With DFT (PBEsol), we obtain for Sc4TiO8 (C2/m) (+1.5% biaxial strain in the (010) plane) (remark: without LO-TO splitting) a top optical phonon of 690 cm-1.
With HSE06 hybrid DFT, we obtain for the barium lanthanum zinc silicide BaLaZn₂Si₂ (No. 164) (+2% biaxial strain in the (0001) plane, other dimensions held) a density of states within about 0.2 eV of the Fermi level of 0.478 states/eV per atom, an energy relative to the unstrained cell of 9.943 meV/atom and a mean in-plane stress, positive in tension of 3.012 GPa.
With evGW@r2SCAN, we obtain for ZrSi₂C₃ (No. 44) a calculated smallest direct gap of 0.847 eV.
With r2SCAN meta-GGA, we obtain for the hafnium zirconium oxide HfZrO (No. 156) (+2.4% shear strain between [0001] and [1-100]) a phonon-limited resistivity at 300 K of 23.8 μΩ cm.